rev-vdW-DF2 predicts that an ordered monolayer of the carboxylic acid C3H6O2 (R-COOH → RCOO* + H*, R = ethyl, H* on a surface anion) on adsorbate-free AlN(101̄0) (2.59 × 10¹⁴ molecules/cm², 2 per cell) (remark: not checked against measurements) has a ΔE_rxn per molecule (vs uncoated surface + gas, negative if favourable) of -4.65 eV and a grafting energy per unit area from the vapour onto the ungrafted surface (negative = favourable) of -12.0 eV/nm².
transition-state theory on ωB97M-V//r2SCAN+rVV10 gives the reaction NH3(g) + CH3* → NH2* + CH4(g) (exchange with a surface group; the molecule's H atom bonds to the surface group's C atom, and the rest of the molecule stays on the surface) at a surface Ga atom on clean GaN(101̄0) but for one In atom in the closest like top site not directly bonded to the site (H on an adjacent N, 1.32 nm² surface cell) (remark: not checked against measurements; a higher saddle may lie on the way; the barrier may be largely the molecule's release from another site; the saddle may be that of another motion) a log₁₀ of the rate of crossing the barrier from the gas, per free site, in s⁻¹, at p = 1 Torr and T = 700 °C of 3.4, a log₁₀ of the rate of crossing the barrier from the gas, per free site, in s⁻¹, at p = 1 Torr and T = 900 °C of 3.4, a log₁₀ of the rate of crossing the barrier from the gas, per free site, in s⁻¹, at p = 1 Torr and T = 1100 °C of 3.5, a log10 of the rate constant in s⁻¹ from the adsorbed state at 700 °C of 7.0, a log10 of the rate constant in s⁻¹ from the adsorbed state at 900 °C of 8.3 and a log10 of the rate constant in s⁻¹ from the adsorbed state at 1100 °C of 9.2.
DFT-r2SCAN gives an O atom (bonded to 3 Ga; 3.74 Å from the defect) at interstitial H (charge -1; as H on metal; nearest metals Ga at 1.5 Å, Zn at 2.0 Å, Ga at 3.0 Å, Ga at 3.3 Å and Ga at 3.3 Å) in amorphous GaZnO_x (Ga/Zn = 5/1) (remark: not checked against measurements; a learned potential made the glass; usually not the lowest form at this charge; includes a lasting rearrangement of the glass; without the cell's charged background, about 0.2 eV higher per unit of positive charge; with the core hole its sign may differ) an initial-state O 1s core-level shift (CLS) from the mean O binding energy in the defect-free film of -0.12 eV and an initial-state O 1s core-level shift (CLS) from the same atom's binding energy in the pristine structure of -0.04 eV.
LDA on r2SCAN+rVV10 geometries gives a short-circuited W(110)/Hf₀.₅Zr₀.₅O₂(001)/W(110) capacitor with a polar Pca2_1 film (8 cation planes thick, ordered alloy, bcc W strained to fit the film, abrupt single-domain model, polarization counted from cubic fluorite, with 1/2 O added for each outermost cation at its top interface, at the top electrode) (remark: the same calculation in r2SCAN+rVV10 missed its lab check; includes any change in the interface's bonding) a change in electron Schottky barrier height on polarization reversal (P away from minus toward the electrode) of 0.12 eV.
r2SCAN+rVV10 predicts that the reaction La-O + HBr → La-Br + H-O of one molecule with one La-O bond in amorphous-phase LaAlO₃ (one representative site: d(La–O) = 2.67 Å, attacked La neighbors 7 O, leaving O neighbors 1 Al + 3 La, ∠La–O–X = 100°, 102°, 103° from this bond) (remark: this method missed its lab check on reaction energies; a learned potential made the glass; other bonds change too; the search is unsure in glasses with a metal; the molecule falls apart with no barrier; includes a lasting rearrangement of the glass) has an energy of reaction from the separated gas molecule and glass, negative when energetically favored of 0.25 eV.
r2SCAN on r2SCAN+rVV10 geometries gives a C atom (bonded to 3 H and N; C-N 1.46 Å) of intact adsorbed Zr(NMe2)4 on bare (1̄11) surface of monoclinic HfO₂ (adsorbed at a surface density of 0.76 × 10¹⁴ per cm²) a ground-state partial charge on C from Bader analysis of 0.31 e, a Q_Bader of C (final state, incl. core-hole charge) of -0.79 e and an increase in the adsorbate's Bader electron population with the core hole (an overestimate of the charge transfer) of 0.16.
HSE06 (partly with r2SCAN force constants) + T-matrix and Boltzmann transport predicts that Co_Zn in ZnInGaO₄ (R3m, No. 160) (ordered structure, neutral charge state, 3 unpaired electrons, defect concentration 1×10²⁰ cm⁻³) (remark: the same calculation in r2SCAN missed its lab check; leaves out scattering by the defect's spin or reorientation; the real, disordered material conducts heat much less well) has a 300 K lattice thermal conductivity k⊥c of 27.8 W m⁻¹ K⁻¹ and a c-axis lattice thermal conductivity κL at 300 K of 17.7 W m⁻¹ K⁻¹.
HSE06 on r2SCAN geometries predicts that an extra Co atom in phosphosilicate glass with one P to eight Si (charge q = -1, EF − E_VBM = Eg/2, mean of the per-cell minimum-energy sites) (remark: not checked against measurements; the glass is a bond-switching model) has an E_sol (ref. free Co atom) of 0.27 eV.
DFT-r2SCAN gives an unsaturated bond on a Ge atom bonded to three other Ge atoms, close to the interface of SiO₂ on Ge(001) (1.1 Å into the Ge from interface 2, total charge 0, reaction: Ge• + HF → Ge-F + H) (remark: one path at one site in one model; not checked against measurements) an energy of the initial state with respect to the neutral dangling bond plus free HF of -0.40 eV, a final-state energy, EFS, with the bare neutral dangling bond and HF in the gas phase as the energy zero of 1.43 eV and an asymptotic reaction energy (separated reactants to separated products) of 1.50 eV.
LC-ωPBE-D3(BJ)/SMD//B3LYP-D4 predicts that the aqueous cleavage of the B-O bond of BF2-OSi(OH)3 (a cluster model of borosilicate glass) by F⁻ with NH4⁺ (reactants plus 3 explicit H2O, preformed etchant complex conc. 1 M, associative mechanism) (remark: this method missed its lab check) has a ΔG‡(25 °C, largest rise from reactants or any earlier minimum, incl. off-path) of 107.0 kJ/mol and a log10 of the Eyring rate constant per bond (s⁻¹) at 25 °C and 1 M preassociated etchant of -6.0.
dielectric-dependent r2SCAN hybrid on r2SCAN geometries gives substitutional Na on the Zn site at a perfect basal ⟨a⟩ screw dislocation in ZnO (P6₃mc, No. 186) (Burgers vector 1/3⟨11-20⟩, line along ⟨11-20⟩, core structure: shuffle set, in the middle of a six-membered ring, one defect per 12.9 Å of line) (remark: the same calculation in r2SCAN missed its lab check in Si) a defect–dislocation binding energy for q = -1, positive for attraction of 0.64 eV.
r2SCAN+rVV10 gives SiMe3(NMe2) adsorbed on GaN(0001), with three Cl for every four top Ga atoms (associative (non-dissociative) adsorption at 0.95 nm⁻²) (remark: the gap nearly closes, so it's sensitive to the cell and method; the slab has an unscreened polarization field) an adsorbate net charge from Bader analysis of 0.01 e and an E_vac(after adsorption) − E_vac(before adsorption) of -0.14 eV.
RPBE//rev-vdW-DF2 predicts that N(CH3)2 adsorbed on Si-terminated Mo3Si(110) precovered with 11.8 Si per nm² (1.35 nm² cell) (remark: the same calculation in rev-vdW-DF2 missed its lab check on clean surfaces; the surface itself rearranges) has a formation energy (gas-phase references: CH₄, NH₃, H₂) of 1.66 eV and a change in adsorption energy relative to the clean surface (positive = weaker binding) of -0.49 eV.
B3LYP-D4/C-PCM gives aqueous-phase Si–N bond breaking by H₃PO₄ in silicon nitride modeled by the SiF₃-N(SiH₃)₂ cluster (2 added explicit waters, c(etchant) = 1 mol/L, along the associative path) (remark: this method missed its lab check; ωB97M-V's Si-N barriers are far below those from measured etch rates) a ΔG at 25 °C from the lower to the upper of the two points defining the ωB97M-V barrier of 41.5 kJ/mol.
one-shot HSE06 on r2SCAN+rVV10 orbitals and geometries gives free-standing Al₂O₃(001) (θ parent phase, C2/m, thickness of 6 cation layers) (orientation referred to a 11.8 Å × 2.9 Å × 5.6 Å cell, 2×1 periodic cell, after adsorption of 2 HF per 34 Å² on each face) (remark: not checked against measurements) a mean HF uptake energy per molecule, relative to the adsorbate-free film (negative if downhill) of -2.791 eV.
r2SCAN ΔSCF on r2SCAN+rVV10 geometries gives an N atom (bonded to 2 C and Hf, and to In of the surface; one of 2 alike) of intact adsorbed HfCp(NMe2)3 on bare bixbyite In2O3(111) (coverage 0.56 per nm²) (remark: not checked against measurements; at best metastable, as a reacted form is lower) a N 1s binding-energy shift relative to gas-phase HfCp(NMe2)3 (N bonded to 2 C and Hf), averaged over 3 atoms of this kind of 0.85 eV, an initial-state effect on the N 1s CLBE shift, referenced to N bonded to 2 C and Hf in HfCp(NMe2)3 vapor, mean over 3 such atoms of 2.04 eV and a ΔEFS, final-state part of the N 1s CLS referenced to N bound to 2 C and Hf in gaseous CpHf(NMe2)3, mean of 3 such atoms of -1.19 eV.
PBEsol at r2SCAN's lattice predicts that the Si_Y-Si_Y complex in cubic Y₂O₃ (Ia3̄, No. 206) (q = +2, point group C1) has an average Si–O distance over 4 neighbors for the second of the defect's two Si atoms of 1.696 Å and a ⟨d(Si–O)⟩ over 4 O neighbors of one of the defect's two Si atoms of 1.695 Å.
HSE06-D3(BJ)//r2SCAN+rVV10 gives the reaction GaMe3 → GaMe2* + Me* (dissociative adsorption) on (0001)-oriented SiO₂ in the α-quartz phase with an uncovered, siloxane-bridged surface (slab area 1.44 nm² per cell) (remark: r2SCAN+rVV10 missed its lab check on barriers; another bond may react more easily; may be largely strain) an Ea,rev of 0.24 eV.
r2SCAN molecular dynamics gives the recoil ejection of SiCl from the surface of β-Si3N4(0001) with 6.0 NH2 and 6.0 NH per nm², then modified (NH2 replaced by Cl: 0.7 per nm²) (37.37 eV recoil of SiCl as a whole along the outward surface normal, 3 Si-N bonds to the surface, Si 2.30 Å below the highest atom, 1.50 nm² cell, 0 K, single trajectory, departing fragment = kicked atoms plus any ligands still attached, minus any atoms that broke away) a peak restoring force F_max on the ejecting fragment of 9.27 eV/Å and a rise of the departing fragment at the greatest force of 1.05 Å.
RPBE gives a single lead atom on the (100) face of gold (remark: the same calculation in r2SCAN+rVV10 missed its lab check on barriers) an activation energy for adatom hopping along the easiest direction of 0.507 eV and an E_exch, barrier for swapping with a top-layer atom of 0.249 eV.
DD-r2SCAN predicts that the V_O-C_O complex in beta-Ga₂O₃ (O sites: CN = 4 to Ga, d_avg = 2.01 Å, and CN = 3 to Ga, d_avg = 1.87 Å, M = 0 μB (q = +2), 1 μB (q = +1), metastable at q = +1) (remark: one charge is never the lowest (negative U); one vibration describes it poorly; the host also self-traps holes; such values missed their lab check) has an emission linewidth at 0 K for hole capture by the +1 charge state of 0.47 eV.
r2SCAN+rVV10//rev-vdW-DF2 predicts that Al(N(CH3)2)2(acac) adsorbed on Al-terminated NiAl(100) (acac: acetylacetonate) (remark: the same calculation in rev-vdW-DF2 missed its lab check) has an E_ads (negative if bound) of -4.47 eV and a formation energy relative to Al(s), CH₄(g), H₂O(g), NH₃(g) and H₂(g) of 3.42 eV.
transition-state theory with Eckart tunneling on r2SCAN-D4//ωB97X-D3(BJ) gives the gas-phase ligand exchange Ir(Me-amd)(CO)2 + SiH3N(CH3)2 → Ir(N(CH3)2)(CO)2 + SiH3N(C(CH3)(NCH3))(CH3) (Me-amd: N,N'-dimethylacetamidinate) (remark: not checked against measurements; a far lower saddle may exist) a log₁₀[k∞(100 °C)/(cm³ molec⁻¹ s⁻¹)] of -27.1, a log₁₀[k∞(200 °C)/(cm³ molec⁻¹ s⁻¹)] of -25.0, a log₁₀[k∞(300 °C)/(cm³ molec⁻¹ s⁻¹)] of -23.5 and a log₁₀[k∞(400 °C)/(cm³ molec⁻¹ s⁻¹)] of -22.5.
HSE06-D3(BJ)//r2SCAN+rVV10 predicts that the reaction Mn(PF3)* + 2 Cl* → Mn vacancy + MnCl2(PF3)(g) at a top Mn atom (originally bonded to 5 Cl) on MnCl₂ (101̄4) (1.58 nm^2 surface supercell) (remark: not checked against measurements) has an energy cost of releasing the etch product from the surface into the gas phase of 3.15 eV.
DFT-r2SCAN gives an O atom (bonded to 2 Ga and 1 Zn; 3.54 Å from the defect) at interstitial H (charge +1; as a hydroxyl; nearest metals Ga at 2.4 Å, Ga at 2.5 Å, Ga at 2.6 Å, Zn at 2.9 Å and Zn at 3.1 Å) in amorphous GaZnO_x (Ga/Zn = 1/1) (remark: such values missed their lab check; a learned potential made the glass; includes a lasting rearrangement of the glass) a C_Q (e²qQ/h) of ¹⁷O of 5.28 MHz and an electric-field-gradient (EFG) asymmetry η of 0.58.
DFT-r2SCAN gives the Ga_Ge-As_Ge complex in diamond-cubic Ge (Fd3̄m, No. 227) (ground-state configuration in each charge state) a minimum principal component of the elastic dipole tensor for q = 0 (positive = expansive) of 0.4 eV, a median of the three elastic dipole tensor eigenvalues for the defect with charge 0 (positive when the crystal tends to expand) of 0.7 eV and a maximum eigenvalue of the elastic dipole tensor Pij for q = 0 (positive = expansive) of 0.7 eV.
DFT-r2SCAN gives a freestanding NW (wire axis ∥ [0001], D = 1.25 nm) of Re (P6₃/mmc, No. 194) (37 atoms per unit cell, T = 300 K, transport along the wire axis, projected onto atomic spheres) a ballistic conductance fraction at undercoordinated sites of 71.0 %.
r2SCAN+rVV10 predicts that an isolated Co adatom on Al(111) under 1.5% biaxial tensile strain (remark: this method missed its lab check on metal adatoms; functionals disagree on its spin; one such structure, met by chance) has an adsorption energy from the free atom, once it has entered or rearranged the surface of -4.869 eV.
LAK on r2SCAN geometries predicts that an O atom (bonded to 1 In and 2 Ga; 3.22 Å from the defect) at an O vacancy with one H 2.1 Å away (charge -1; as H on metal; the missing O was bonded to 3 Ga; the metals nearest to the vacant site are Ga at 1.7 Å, In at 1.7 Å, Ga at 2.7 Å, Ga at 3.3 Å and Ga at 3.4 Å) in amorphous InGaO_x (In/Ga = 1/1) (remark: such values missed their lab check; a learned potential made the glass; metals trap two of the electrons, and in HSE06 such forms are almost never as stable as charge +1; includes a lasting rearrangement of the glass) has a C_Q (e²qQ/h) of ¹⁷O of 5.37 MHz.
DFT-PBEsol gives Th substituting for Ir at the Σ9 (221)[11̄0] symmetric tilt grain boundary in fcc Ir (GB coverage of one Th atom per 0.45 nm², uniaxial strain along the GB normal at 0 K with no lateral strain, 76-site bicrystal supercell, shortest dimension 5.4 Å, 13 Å between GBs, zero strain at the solute-free bicrystal length, positive in tension) a stress along the loading direction at 0% strain of -8.4 GPa, a stress along the loading direction at 3% strain of 7.8 GPa and a stress along the loading direction at 6% strain of 18.6 GPa.
DFT-r2SCAN predicts that an In atom (neighbours O at 2.08, 2.08, 2.11, 2.12 and 2.24 Å; nearest metal Ga at 2.91 Å; 2.49 Å from the defect) at an O vacancy (charge +2; the missing O was bonded to 2 In and 1 Ga; nearest metals Ga at 2.2 Å, In at 2.5 Å, Ga at 2.5 Å, In at 2.9 Å and In at 3.5 Å) in amorphous In-Ga oxide (In:Ga = 1:2) (remark: not checked against measurements; a learned potential made the glass; without the cell's charged background, about 0.2 eV higher per unit of positive charge; with the core hole its sign may differ) has an initial-state In 1s core-level shift (CLS) from the mean In binding energy in the defect-free film of -0.21 eV and an initial-state In 1s core-level shift (CLS) from the same atom's binding energy in the pristine structure of 0.50 eV.
DFT-r2SCAN predicts that an O atom (bonded to 3 In and 1 Zn; 3.36 Å from the defect) at an O vacancy holding one H (charge -1; as H on metal; the missing O was bonded to 3 In; nearest metals In at 1.9 Å, In at 2.0 Å, In at 3.4 Å, In at 3.5 Å and Zn at 3.5 Å) in amorphous In-Zn oxide (In:Zn = 5:1) (remark: not checked against measurements; a learned potential made the glass; it may ionize in a larger cell; metals trap two of the electrons, and in HSE06 such forms are almost never as stable as charge +1; without the cell's charged background, about 0.2 eV higher per unit of positive charge; with the core hole its sign may differ) has an initial-state O 1s core-level shift (CLS) from the mean O binding energy in the defect-free film of -0.15 eV and an initial-state O 1s core-level shift (CLS) from the same atom's binding energy in the pristine structure of -0.13 eV.